DFT results

| formula | space group | theory | remark | top optical phonon [cm⁻¹] |
|---|---|---|---|---|
| monoclinic CaNb2Se6 | C2/m | PBEsol | without LO-TO splitting | 295 |
| orthorhombic TaNbRu4Co2 | Pmm2 | SevenNet-0 (machine-learned potential) | without LO-TO splitting | 198 |
| orthorhombic Fe2BC3 | Fmm2 | PBEsol | without LO-TO splitting | 1253 |
| TiZr2Ru4Ge2Si2 | Immm | PBEsol | without LO-TO splitting | 439 |
| MnRu5Co6 | Cmmm | PET-OMat-S (machine-learned potential) | without LO-TO splitting | 244 |
| trigonal Fe8CoNi | P3m1 | EAM (force field) | without LO-TO splitting | 282 |
| orthorhombic SrPdPt2O6 | Cmmm | MACE-MPA-0 (machine-learned potential) | without LO-TO splitting | 577 |
| monoclinic Sr2Au6Sn | C2/m | PBEsol | without LO-TO splitting | 176 |
| Rh7Ag | Fm-3m | PET-OMat-S (machine-learned potential) | without LO-TO splitting | 243 |
| orthorhombic Sc8AsP5Te2 | Immm | SevenNet-l3i5 (machine-learned potential) | without LO-TO splitting | 316 |
| HfNiGeSi | P4/nmm | MACE-MPA-0 (machine-learned potential) | without LO-TO splitting | 339 |
| rhombohedral CsBiS2 | R3m | PBEsol | without LO-TO splitting | 249 |